Computed values

HfTaC2 (hafnium tantalum carbide) in P4/mmm; DFT-r2SCAN; lattice constant a 3.214 Å; lattice constant c 4.535 Å; density 13.59 g/cm³; mean distance to the nearest neighbour 2.268 Å; vs observed: Ta0.5Hf0.5C (alloy, rock salt, Fm-3m): density 13.6 g/cm³ (X-ray diffraction)
SrCaGaTaO6 in I-4; MACE-MPA-0 (machine-learned potential); volume 12.3 Å³ per atom
Sc2In2GaN5 (scandium indium gallium nitride) in Cm; DFT-PBE; calculated smallest direct gap 1.957 eV
cubic SrRuO3, at p = 2.5 GPa; DFT-HSE06; calculated band gap 0.00 eV; vs observed: SrRuO3 (Pnma) at ambient pressure: band gap 0 eV (a metal, no gap)